At the HSE06 level, Br3 I3 In1 Na2 Sb1 in P1, No. 1 (remark: doubtful: it includes the strain energy of another functional's geometry) shows an energy of mixing from Na2InSbI6 and Na2InSbBr6 in the R3 structure of 9.737 meV/atom.